Computed values

With r2SCAN+rVV10, we obtain for a free-standing (110) film of 8 cation layers cut from tetragonal (P42/nmc) HfO2 (indexed on a 3.6 × 3.6 × 5.2 Å cell, bare) (remark: not checked against measurements; it may have no barrier to the lower form; only metastable) an effective co-ordination number of cation layer 1, counting inwards from each face and averaging the two of 4.9, an effective co-ordination number of cation layer 2, counting inwards from each face and averaging the two of 6.3, an effective co-ordination number of cation layer 3, counting inwards from each face and averaging the two of 6.6 and an effective co-ordination number of cation layer 4, counting inwards from each face and averaging the two of 6.7. Calculations on a freestanding (111)-oriented Hf0.5Zr0.5O2 thin film 5 cation layers thick, cut from the ferroelectric orthorhombic Pca2_1 phase (polar axis c, Hf and Zr in alternate planes, at +1.5% biaxial strain, with 1 × (OH⁻ added on the positive face and H⁺ added on the negative face) per 47 Å² cell) with r2SCAN+rVV10 (remark: not checked against measurements) yield an effective coordination number (ECoN) of cation layer 1 from the positive polar face of 5.7, an effective coordination number (ECoN) of cation layer 2 from the positive polar face of 6.6, an effective coordination number (ECoN) of cation layer 3 from the positive polar face of 6.7, an effective coordination number (ECoN) of cation layer 4 from the positive polar face of 6.7 and an effective coordination number (ECoN) of cation layer 5 from the positive polar face of 5.8. Calculations on a free-standing (211) film of 5 cation layers cut from antipolar orthorhombic (Pbca) ZrO2 (indexed on a 10.1 × 5.3 × 5.1 Å cell, with 4 H2O taken up on each face per 91 Å² cell) with r2SCAN+rVV10 (remark: not checked against measurements) yield an effective co-ordination number of cation layer 1, counting inwards from each face and averaging the two of 6.6, an effective co-ordination number of cation layer 2, counting inwards from each face and averaging the two of 6.8 and an effective co-ordination number of cation layer 3, counting inwards from each face and averaging the two of 6.8.